P$_{3}$PdZr$_{2}$ (P$\bar{4}$m2) by PET-MAD-S 1.6 (machine-learned potential) -> lowest zone-centre optic mode frequency (negative when imaginary) 59.28 cm⁻¹
Rb$_{2}$S$_{4}$ScY (P$\bar{3}$m1) by PBEsol (remark: without LO-TO splitting) -> maximum zone-center phonon frequency (no LO-TO splitting) 334 cm⁻¹
Ru$_{3}$SiSn$_{2}$ (Cmmm) by HSE06 -> computed band gap 0.0 eV
LaPtZn (P$\bar{6}$m2) by TM -> E$_{f}$ -0.7 eV atom⁻¹
Sc2Au2CuAg (I4/mmm) by r2SCAN (remark: without LO-TO splitting) -> maximum zone-center phonon frequency (no LO-TO splitting) 246 cm⁻¹
LuO$_{8}$ScTa$_{2}$ (I$\bar{4}$m2) by HSE06 (remark: without LO-TO splitting) -> maximum zone-center phonon frequency (no LO-TO splitting) 975 cm⁻¹
AlGaPd$_{2}$ (Cmcm) by r2SCAN -> mass density 8.968 g/cc, average nearest-neighbor distance ⟨d$_{NN}$⟩ 2.630 Å, unit cell dimension a 6.108 Å, lattice constant b 8.655 Å, unit-cell parameter c 4.337 Å, Al-site bond length averaged over the 14 nearest neighbours 2.821 Å
CsI$_{6}$LuRb$_{2}$ (R3) by SOGGA -> C$_{33}$ 8.69 GPa, C$_{44}$ 4.35 GPa, Poisson's ratio (Voigt–Reuss–Hill average) 0.365, longitudinal acoustic velocity (polycrystalline average) 1.801 km/s, transverse acoustic velocity v$_{T}$ in polycrystalline form 0.831 km/s, elastic Debye temperature θ$_{D}$ 75.23 K
PdAuZn (I4mm) by HSE12s (remark: doubtful: it relaxed to a cell whose proportions differ from the given one's by over 8%; without LO-TO splitting) -> maximum zone-center phonon frequency (no LO-TO splitting) 181 cm⁻¹
Al$_{3}$Ge$_{3}$Nb$_{2}$Ni$_{4}$ (I4/mmm), at a pressure of 20 GPa by HSE06 -> computed band gap 0.0 eV
InIrMgZr (F$\bar{4}$3m) by MS2 -> atomic volume 18 Å³/atom
AsPd$_{5}$Zn (P4/mmm), with the lattice vectors of Pd$_{5}$ZnP by HSE06 -> N(E) within ~0.2 eV of E$_{F}$ 0.245 states/eV per atom
B$_{2}$Nb$_{4}$SSn (P$\bar{6}$m2) by HSE12+SOC -> N(E) within ~0.2 eV of E$_{F}$ 0.280 states/eV per atom
Zn3Al2S5Se (R3), -1% biaxial strain in the (0001) plane by r2SCAN -> computed E$_{g}$^dir 3.032 eV
Sc2CF2 (P-3m1) by HISS+SOC (remark: doubtful) -> harmonic mean of the directional hole effective masses 1.025 m₀
CdInNSc$_{2}$ (P4/mmm) by PBEsol -> E$_{f}$ -0.8 eV atom⁻¹
BeSiAs2 (Pna21) by HSE06 -> E$_{f}$ -0.3 eV atom⁻¹
CdHg$_{2}$SeTe$_{2}$ (Cm) by r2SCAN -> computed band gap 0.0 eV
Al4PBiSb2 (P-4m2) by HSE06 -> computed E$_{g}$^dir 1.084 eV, harmonic mean of the directional hole effective masses 0.188 m₀, polycrystalline shear modulus in the Voigt-Reuss-Hill approximation 34.13 GPa, E$_{Hill}$ 86.03 GPa, C$_{11}$ 112.8 GPa, C$_{12}$ 24.29 GPa
defect chalcopyrite CdIn2Te4 (I-4), at 3 GPa by DD-r2SCANH -> computed E$_{g}$^dir 1.881 eV; vs observed: CdIn2Te4 (I-4) at ambient pressure: smallest direct gap = 1.25 eV
ZrTiBSe (P-6m2), on the lattice of ZrTiCSe by LDA -> N(E) within ~0.2 eV of E$_{F}$ 0.511 states/eV per atom
CdHgMg$_{2}$Se$_{4}$ (Pm), (100) biaxial strain, ε$_{∥}$ = +1.5%, ε$_{⊥}$ = 0 by PBEsol -> lowest zone-centre optic mode frequency (negative when imaginary) 23.22 cm⁻¹
MoRh$_{2}$Zn (I4/mmm), with the lattice vectors of TaRh$_{2}$Zn by PBEsol+DMFT -> computed band gap 0.0 eV
BiCa$_{2}$O$_{6}$Sb (R$\bar{3}$), with the lattice vectors of Ba$_{2}$BiSbO$_{6}$ by r2SCAN (remark: without LO-TO splitting) -> maximum zone-center phonon frequency (no LO-TO splitting) 580 cm⁻¹